{"compound": "Bi₂SSe₂ (010) surface", "space_group": "Pnma, orthorhombic", "system": "slab thickness = 4.1 Å", "method": "HSE12", "EA [eV]": 3.98}
{"compound": "RbNaSe (100) surface", "space_group": "P4/nmm, tetragonal", "system": "slab thickness = 4.8 Å", "method": "DFT-PBEsol", "EA [eV]": 1.20}
{"compound": "Ga2AlPAs2", "space_group": "Imm2", "system": "(010) surface, 5.9 Å film", "method": "MS2", "EA [eV]": 5.04}
{"compound": "BaPdO₃ (100) surface", "space_group": "C2/m, monoclinic", "system": "slab thickness = 19.5 Å", "method": "r²SCAN+rVV10", "EA [eV]": 2.30}
{"compound": "ordered TlBr₀.₈I₀.₂ (110) surface", "space_group": "I4/mmm, tetragonal", "system": "slab thickness = 6.6 Å", "method": "DFT-HSE06", "EA [eV]": 2.12}
{"compound": "ordered W₀.₅Mo₀.₅Se₀.₅Te₁.₅", "system": "neutral Te vacancy defect (VTe) (site 1 of 3) in a sheet, supercell of 36 atoms", "method": "DFT-HSE06", "remark": "doubtful", "EA [eV]": 4.03}
{"compound": "LiBC (112̄0) surface", "space_group": "P6₃/mmc, hexagonal", "system": "slab thickness = 4.1 Å", "method": "revTPSS", "EA [eV]": 3.49}
{"compound": "BeAg₂SnTe₄ (100) surface", "space_group": "I4̄2m, tetragonal", "system": "slab thickness = 12.1 Å", "method": "DFT-r2SCAN", "EA [eV]": 4.43}